Calculations on the copper zinc hafnium sulfide Cu2ZnHfS4 (space group I-42m, #121) (+1.6% biaxial strain in the (001) plane) with hybrid DFT (HSE06) yield a calculated min. direct gap of 2.370 eV.